Within DFT (PBEsol), Sc2GaN3 in P-3m1 is found to have a hole conductivity effective mass (directional harmonic mean) of 0.629 m_e.
MgO in Fm-3m (+1.6% uniaxial strain along [001], other dimensions held) was studied in PBE+D3, where its hole conductivity effective mass (directional harmonic mean) equals 0.865 m_e.